* Y₃PtIn₃Sn₂ (101̄0) surface (P6̄2m, no. 189), t_film = 19.5 Å: optPBE-vdW (remark: doubtful: it includes the strain energy of another functional's geometry) surface energy 0.69 J/m2